Simulation summary

[DFT-r2SCAN] Rb3MgAu10 (space group P2/m): mass density = 11.12 g/cc, crystal binding energy relative to isolated atoms = 3.00 eV per atom, DOS at EF = 0.24 per eV per atom
[DFT-r2SCAN] Na2TiTaAl4 (space group P4/mmm): volume per atom = 19 A^3/atom
[DFT-r2SCAN] Ni12Pd4B (space group Im-3m), (100) surface: E_surf = 2.1 J/m2
[DFT-r2SCAN] BaPdCl6 (space group R-3): shear modulus = 13 GPa, modulus of elasticity in tension = 33 GPa